{"compound": "MgO₆Si₂Zn", "space_group": "R3, rhombohedral", "method": "rSCAN", "remark": "doubtful: it includes the strain energy of another functional's geometry", "formation energy referenced to the R32 phases of ZnSiO₃ and MgSiO₃ [meV per atom]": -8.378}